DFT results

compound	space group	case	method	remark	result
CoTi$_{4}$Zr	#12	-	r²SCAN + SOC	-	orbital moments (spins along [1 0 −0.11], Co) 0.048 μB
AuSb$_{2}$Zn	#8	-	DFT (r2SCAN)	-	daylight through a 10 nm film 19 %
AuMn$_{2}$Pt$_{9}$	#123	-	r²SCAN + SOC	-	magnetic anisotropy constant -0.12 MJ/m³; magnetic anisotropy energy -0.068 meV per magnetic atom
Cd4OS3	Pmn21	F on O's site, in the growth that favours it most	r²SCAN with HSE06 band edges	-	formation energy with Fermi level in mid gap -0.37 eV
Br$_{8}$Cs$_{3}$HgTl$_{3}$	#166	-	r²SCAN+rVV10	-	field gradient Vzz (Hg) -1.50 ×10²¹ V/m²; field gradient's asymmetry (Hg) 0.00; quadrupole coupling size (Hg) 14.1 MHz; highest NQR line (Hg) 7.03 MHz
MnAuTe4	P2/m	-	r²SCAN+rVV10	-	quadrupole coupling size (Au) 319 MHz; highest NQR line (Au) 163 MHz
N$_{3}$VZn$_{2}$	#36	nitrogen-on-zinc antisite (N$_{Zn}$)	r²SCAN with HSE06 band edges	-	transition level above valence band (+3/+1) 0.82 eV; transition level below conduction band (+3/+1) 1.52 eV
Ag$_{3}$Au$_{2}$Pd$_{2}$	#12	-	DFT (r2SCAN)	-	field gradient Vzz (Au) -3.70 ×10²¹ V/m²; field gradient's asymmetry (Au) 0.71
Pnnm CaCl2(100) on R3m Sb2TeSe2(0001)	-	-	r²SCAN+rVV10	-	interface dipole 0.32 eV
BaCoGa	#129	-	r²SCAN+rVV10	-	field gradient Vzz (Ba) -4.28 ×10²¹ V/m²; field gradient's asymmetry (Ba) 0.02; quadrupole coupling size (Ba) 24.4 MHz; highest NQR line (Ba) 12.2 MHz; field gradient Vzz (Co) 3.91 ×10²¹ V/m²; field gradient's asymmetry (Co) 0.00
lisiguangite (BiCuPtS$_{3}$)	-	hole carriers	r²SCAN + SOC	The undoped crystal's own electrons and holes change the coefficient by 10 μV/K or more up to 10¹⁹ per cm³ at 600 K and up to 10²⁰ at 900 K, and the second set's often at heavier doping and lower temperature too. Those values, of which some even have their sign reversed, hang on the gap, and on giving electrons and holes the same relaxation time. r2SCAN usually makes a gap too narrow	Seebeck coefficient at 600 K (doping 1e+18 per cm³) 53 μV/K
rutile-type TiO$_{2}$ (110) covered by La (111)	-	-	r²SCAN+rVV10	this method failed its lab check	work of separation 2.78 J/m²; work of adhesion (at most twice the metal's surface energy) 1.70 J/m²; contact angle 0 degrees
LuTe$_{2}$Tl	#166	zirconium-on-lutetium substitution (Zr$_{Lu}$)	hybrid DFT (HSE06)	-	transition level above valence band (+1/0) 0.23 eV; transition level below conduction band (+1/0) 0.73 eV; transition level above valence band (0/-1) 0.74 eV; transition level below conduction band (0/-1) 0.22 eV
Au$_{3}$Ga$_{4}$PtY$_{2}$	#115	-	DFT (r2SCAN)	-	field gradient Vzz (Pt) -5.67 ×10²¹ V/m²; field gradient's asymmetry (Pt) 0.00
CsAuAmSe3	Cmcm	-	r²SCAN+rVV10	-	quadrupole coupling size (Au) 140 MHz; highest NQR line (Au) 70.0 MHz
CuPdS$_{4}$	#2	-	r²SCAN+rVV10	-	mean Bader basin volume (Cu) 13.0 Å³; mean Bader basin volume (Pd) 18.4 Å³; mean Bader basin volume (S) 20.9 Å³